{"compound": "Ca₂Mg(BO₃)₂", "space_group": "C2/m", "method": "r²SCAN", "magnetization M [μB/atom]": 0.0}
{"compound": "AcAlO₃", "space_group": "Pm-3m", "method": "HSE06", "magnetization M [μB/atom]": 0.0}
{"compound": "RbNa₂", "space_group": "Imma", "method": "GGA-PBEsol", "magnetization M [μB/atom]": 0.0}
{"compound": "DyTl₂In₂", "space_group": "Cmmm", "method": "r²SCAN", "remark": "4f moments left out", "magnetization M [μB/atom]": 0.0}
{"compound": "PdIn", "space_group": "P6/mmm", "method": "r²SCAN", "magnetization M [μB/atom]": 0.0}
{"compound": "LaTiN₂", "space_group": "P4/nmm", "method": "GGA-PBEsol", "magnetization M [μB/atom]": 0.0}
{"compound": "cesium tin fluoride", "space_group": "R3m", "method": "r²SCAN", "magnetization M [μB/atom]": 0.0}
{"compound": "LaCuAl₃", "space_group": "I4mm", "method": "r2SCAN+rVV10", "magnetization M [μB/atom]": 0.0}
{"compound": "SrAl₂P₂", "space_group": "P6₃/mmc", "method": "r²SCAN", "magnetization M [μB/atom]": 0.0}
{"compound": "V₂CoB", "space_group": "Cmcm", "method": "GGA-PBEsol", "magnetization M [μB/atom]": 0.3}
{"compound": "Li₂AuBi", "space_group": "Fm-3m", "method": "r²SCAN", "magnetization M [μB/atom]": 0.0}
{"compound": "NiPdCu₂", "space_group": "Fm-3m", "method": "r²SCAN", "remark": "the magnetic order is undecided", "magnetization M [μB/atom]": 0.0}
{"compound": "CaY₄Co₂", "space_group": "P-3m1", "method": "r²SCAN", "magnetization M [μB/atom]": 0.6}
{"compound": "AgZn₂GaTe₄", "space_group": "Pmn2₁", "method": "r2SCAN+rVV10", "magnetization M [μB/atom]": 0.0}
{"compound": "zinc phosphorus triselenide", "space_group": "P-31m", "method": "rev-vdW-DF2", "magnetization M [μB/atom]": 0.0}
{"compound": "tetrafluoroammonium tetrafluoroborate", "space_group": "P-43m", "method": "optB86b-vdW", "magnetization M [μB/atom]": 0.0}
{"compound": "CsNb₉Se₁₈", "space_group": "P-3m1", "method": "r²SCAN", "remark": "the magnetic order is undecided", "magnetization M [μB/atom]": 0.1}
{"compound": "Sr₂AgPBr₂", "space_group": "P6₃/mmc", "method": "r²SCAN", "magnetization M [μB/atom]": 0.0}
{"compound": "AuZnAl", "space_group": "F-43m", "method": "r²SCAN", "magnetization M [μB/atom]": 0.0}
{"compound": "Hf₃NiZn₃Ga₂", "space_group": "P-62m", "method": "r²SCAN", "magnetization M [μB/atom]": 0.0}
{"compound": "AcAgCdSe3", "space_group": "Cmcm", "method": "r²SCAN", "magnetization M [μB/atom]": 0.0}
{"compound": "NiAs-type chromium(II) selenide", "method": "r2SCAN+rVV10", "magnetization M [μB/atom]": 2.0}
{"compound": "CsTlSO₄", "space_group": "P-3m1", "method": "r2SCAN+rVV10", "magnetization M [μB/atom]": 0.0}
{"compound": "WMo₂B₂", "space_group": "P4/mbm", "method": "r²SCAN", "magnetization M [μB/atom]": 0.0}
{"compound": "ordered Cs₀.₅Rb₀.₅PbBr₃", "space_group": "Pm", "method": "r2SCAN+rVV10", "magnetization M [μB/atom]": 0.0}
{"compound": "Li2PrIBr2", "space_group": "R3m", "method": "r2SCAN+rVV10", "remark": "4f moments left out", "magnetization M [μB/atom]": 0.0}
{"compound": "KCuO", "space_group": "Pnma", "method": "HSE06", "magnetization M [μB/atom]": 0.0}
{"compound": "PbPdF₆", "space_group": "R-3m", "method": "r2SCAN+rVV10", "magnetization M [μB/atom]": 0.0}
{"compound": "SrMg3P", "space_group": "Pm-3m", "method": "r²SCAN", "magnetization M [μB/atom]": 0.0}
{"compound": "MgTa3H8", "space_group": "Pm-3m", "method": "r²SCAN", "magnetization M [μB/atom]": 0.0}
{"compound": "Cs2Cu2TiSe4", "space_group": "P42/mcm", "method": "r2SCAN+rVV10", "magnetization M [μB/atom]": 0.0}
{"compound": "Rb3Pd2CuTe2", "space_group": "C2/m", "method": "r²SCAN", "magnetization M [μB/atom]": 0.0}